DFT results

Q: What does r²SCAN give for Hf3CuAu2In3 in P-4m2?
A: The magnetic moment per atom is 0.00 μB/atom.

Q: What does HSE give for spinel Y2ZnSe4?
A: The theoretical min. direct gap is 1.08 eV.

Task: estimate the r2SCAN+rVV10 result for NiZrF6 in R-3.
Answer: magnetic moment per atom 0.00 μB/atom

Q: What does PBEsol+DMFT at 600 K with a fixed double counting give for YCrFeSi2 in P4/nmm (double counting: fixed, kelvin: 600)?
A: The magnetic-ion contribution to the states at the poorer edge of the DMFT gap (0 if there is no gap or a wide band sets it) is 0.0 %.

Q: What does AFQMC on cohesion (with the RPA's size correction) give for InGaN2 in I-42d?
A: The AFQMC cohesive energy is 4.17 eV per atom and the fraction of the cohesive energy due to electron correlation is 52 %.

Task: estimate the r²SCAN result for VW4SiB2 in I4/mcm.
Answer: magnetic moment per atom 0.00 μB/atom

Task: estimate the r²SCAN result for CeMgOs2B8 in Amm2.
Answer: average volume per atom 10.1 Å^3/atom

Task: estimate the r2SCAN with spin-orbit coupling in second variation result for Ta3MnFe2 in P-3m1.
Answer: μ_orb of the most magnetic atom (r2SCAN) 0.040 μ_B